Simulation summary

Formula  System  Theory  Remark  Result
pristine Cu(111)  reaction AlMe2(OiPr) → AlMe(OiPr)* + Me* (AlMe2(OiPr) = isopropoxodimethylaluminium) at a full inhibitor layer of acetylacetone (enol) (bound by Hacac → C5H7O2* + ½ H2; 2.7 per nm²), 1.48 nm² cell  r2SCAN+rVV10  the inhibitors move aside, over an unknown barrier  transition-state Al–C distance (reacting atoms) 2.44 Å; transition-state Al–Cu distance (reacting atoms) 2.51 Å; transition-state C–Cu distance (reacting atoms) 2.13 Å
pristine Mo(110)  reaction AlEt3 → AlEt2* + Et* (AlEt3 = triethylaluminium) at a full inhibitor layer of (dimethylamino)trimethylsilane (bound by SiMe3(NMe2) → SiC5H14N* + ½ H2; 2.0 per nm²), 1.54 nm² cell  r2SCAN+rVV10  the inhibitors move aside, over an unknown barrier  transition-state Al–C distance (reacting atoms) 2.81 Å; transition-state Al–Mo distance (reacting atoms) 2.78 Å; transition-state C–Mo distance (reacting atoms) 2.37 Å
bare W(110)  reaction AlMe3 → AlMe2* + Me* (AlMe3 = trimethylaluminium) at a full inhibitor layer of (dimethylamino)trimethylsilane (bound by SiMe3(NMe2) → SiC5H14N* + ½ H2; 2.0 per nm²), less one molecule per cell,, 1.48 nm² cell  r2SCAN+rVV10  -  transition-state Al–C distance (reacting atoms) 2.53 Å; transition-state Al–W distance (reacting atoms) 2.72 Å; transition-state C–W distance (reacting atoms) 2.30 Å
pristine Ru(0001)  reaction AlMe2(OiPr) → AlMe(OiPr)* + Me* (AlMe2(OiPr) = isopropoxodimethylaluminium) at a full inhibitor layer of aniline (bound by aniline → C6H6N* + ½ H2; 1.9 per nm²), 1.57 nm² cell  r2SCAN+rVV10  -  transition-state Al–C distance (reacting atoms) 2.58 Å; transition-state Al–Ru distance (reacting atoms) 2.70 Å; transition-state C–Ru distance (reacting atoms) 2.18 Å